Simulation summary

* Mg2ZnP2 (No. 156): an independent-particle absorption spectrum (r2SCAN, shifted to HSE06's gap) ion-clamped dielectric constant within the independent-particle approximation (IPA) 9.10, Δn(ω→0) in the IPA 0.088, index of refraction n(λ → ∞) at the independent-particle level 3.02, variation of the optical absorption onset with polarisation 0.03 eV, calculated absorption onset relative to the band gap 0.70 eV
* Os2TiAl (No. 225): r2SCAN crystal density 13.42 g/cm3, formation energy with respect to competing phases -10 meV per atom, cohesive energy (E_coh) 6.79 eV/atom, total density of states (TDOS) at E_F 0.62 per eV per atom
* thallium monofluoride (No. 141): the Bethe-Salpeter equation (on r2SCAN's bands) lowest singlet exciton binding energy from the Bethe–Salpeter equation 0.491 eV
* AuTl2 (No. 140): r2SCAN crystal density 13.11 g/cm3, formation energy with respect to competing phases 21 meV per atom, cohesive energy (E_coh) 2.57 eV/atom, total density of states (TDOS) at E_F 0.34 per eV per atom
* VNiP (P-62m): a learned potential, quasi-harmonic to first order, on a structure that the potential relaxed and DFT didn't thermal expansion coefficient along the c axis at 300 K from a machine-learned potential 6.0 ppm/°C
* NaPd3H (No. 221): PBE crystal density 8.42 g/cm3, formation energy with respect to competing phases 43 meV per atom, cohesive energy (E_coh) 3.01 eV/atom, total density of states (TDOS) at E_F 0.78 per eV per atom
* anatase HfO2 (I41/amd), temperature: 300: PBEsol maximum directional κ_lat at T = 300 K from the phonon BTE with PBEsol force constants 17.39 W/m-K, lowest directional lattice thermal conductivity at 300 K (PBEsol) 7.19 W/m-K, lattice thermal conductivity anisotropy ratio (max/min) at 300 K in PBEsol 2.4, directionally averaged isotopically pure lattice thermal conductivity κ_lat at 300 K from the Boltzmann transport equation with the PBEsol functional 14.03 W/m-K, average fractional linewidth Γ/ω at T = 300 K from the phonon BTE with PBEsol force constants 1.6 %, phonon mean free path at 50% cumulative lattice thermal conductivity at 300 K (BTE, PBEsol) 34.7 nm
* Cs2CuHCl6 (No. 139): r2SCANh average volume per atom 27.5 Å3/atom
* CaBeAl2B (I4mm): r2SCAN E_form -0.18 eV/atom
* CaMgGa (Pnma): r2SCAN crystal density 3.05 g/cm3, formation energy with respect to competing phases -12 meV per atom, cohesive energy (E_coh) 2.60 eV/atom, total density of states (TDOS) at E_F 0.64 per eV per atom
* MgP4 (P21/c): DD-r2SCANH calculated energy band gap 1.29 eV
* sodium lithium sulfate (No. 19): r2SCAN static dielectric constant 5.5
* Na2Pd3S4 (Fmmm): r2SCAN+rVV10 calculated minimum direct energy gap 0.63 eV
* Rb2AgAuH6 (No. 139): r2SCAN E_form -0.17 eV/atom
* LiSbS2 (No. 12): r2SCAN+rVV10 E_form -0.78 eV/atom
* Li3BiBr6 (No. 146): r2SCAN net spin moment 0.00 μ_B/atom
* Re3SnAs6 (No. 64): r2SCAN+rVV10 static dielectric constant 32.2
* RbLiHg2Sb2 (No. 164): r2SCAN crystal density 6.71 g/cm3, formation energy with respect to competing phases 32 meV per atom, cohesive energy (E_coh) 1.76 eV/atom, total density of states (TDOS) at E_F 0.06 per eV per atom
* Dy2O2Te (C2/c): HSE06 (remark: 4f levels left out) calculated energy band gap 2.14 eV
* CoAl3O6 (R3): r2SCAN optical permittivity ε_opt 4.14, frequency of the softest optical mode at the Brillouin-zone center 312 cm^-1, maximum zone-center phonon frequency with LO-TO splitting 839 cm^-1, average polar-mode frequency ⟨ω⟩ 490 cm^-1
* K2TeI2Cl4 (No. 12): r2SCAN+rVV10 net spin moment 0.00 μ_B/atom
* tristrontium uranate (No. 14), temperature: 300: r2SCAN r2SCAN Boltzmann-transport lattice thermal conductivity κ_l along the best-conducting direction at 300 K 1.52 W/m-K, smallest eigenvalue of the κ_L tensor at 300 K (r2SCAN-BTE) 1.40 W/m-K, ratio of largest to smallest principal lattice thermal conductivity at 300 K from the phonon Boltzmann equation at the r²SCAN level 1.09, isotopically pure average lattice thermal conductivity at 300 K (r2SCAN, BTE) 1.45 W/m-K, average frequency-normalised phonon broadening at 300 K at the r2SCAN level 6.5 %, r2SCAN coherence fraction κ_C/(κ_P + κ_C) at 300 K 32 %
* wurtzite lithium chloride: r2SCAN crystal density 1.72 g/cm3, cohesive energy (E_coh) 3.51 eV/atom [experiment: LiCl (Fm-3m): cohesive energy = 3.582 eV per atom; LiCl (rock-salt, Fm-3m): density = 2.068 g/cm³ (298 K)]
* YNiBN (No. 129): r2SCAN average volume per atom 11.3 Å3/atom